| Formula | Symmetry | Case | Functional | μ<sub>h</sub> (AMSET, 300 K) [cm²/Vs] | S (AMSET, p = 10¹⁹ cm⁻³, T = 300 K) [μV/K] | AMSET power factor S²σ at optimal hole doping at 300 K [μW/(cm K²)] |
|---|---|---|---|---|---|---|
| GaAlSb2 | R3m | temperature: 300, carriers: holes, doping: 19 | AMSET in r²SCAN with spin-orbit coupling | 676 | 243 | 33.9 |